According to LDA+U, a substitutional Bi impurity at the Mn site (BiMn) in H2MnO2 in C2/m (sublattice concentration 1/6) (remark: doubtful: the moment doesn't fit the electron count, so bands are partly filled on this k-mesh) has a total spin magnetic moment of the cell of 4.46 Bohr magnetons and a largest atomic spin magnetic moment of 4.620 Bohr magnetons.
According to rev-vdW-DF2, neutral interstitial F (F_i) in boron nitride in P-6m2 (36-atom host supercell) has a total spin magnetic moment of the cell of 0.903 Bohr magnetons and a largest atomic spin magnetic moment of 0.067 Bohr magnetons.
At the PBE level, Sb substituting for Ge (site 1 of 2) in SnGeC2 in P3m1 (25% Sb) (remark: doubtful) shows a total spin magnetic moment of the cell of 0.183 Bohr magnetons and a largest atomic spin magnetic moment of 0.021 Bohr magnetons.
According to optB88-vdW, V substituting for Ti in ZrTiN2 in R-3m (25% V) (remark: doubtful) has a total spin magnetic moment of the cell of 1.082 Bohr magnetons.
At the r²SCAN+rVV10 level, a substitutional N impurity at the O site (NO) (site 2 of 2) in layered Li2MnO3 (sublattice concentration 1/18) shows a total spin magnetic moment of the cell of 1 Bohr magnetons and a largest atomic spin magnetic moment of 2.479 Bohr magnetons.
At the PBE level, a substitutional H impurity at the O site (HO) (site 3 of 4) in KRbAl2Ge2O8 in P3 (4.17% H substitution) shows a total spin magnetic moment of the cell of 1 Bohr magnetons and a largest atomic spin magnetic moment of 0.101 Bohr magnetons.
At the HSE06 level, a substitutional Y impurity at the Hf site (YHf) in monoclinic hafnium(IV) oxide (25% Y substitution) (remark: doubtful) shows a total spin magnetic moment of the cell of 1 Bohr magnetons and a largest atomic spin magnetic moment of 0.347 Bohr magnetons.
According to HSE06+D3(BJ), a substitutional N impurity at the C site (NC) (site 8 of 8) in SiC4 in R3m (sublattice concentration 1/32) (remark: doubtful) has a total spin magnetic moment of the cell of 0.000 Bohr magnetons and a largest atomic spin magnetic moment of 0.000 Bohr magnetons.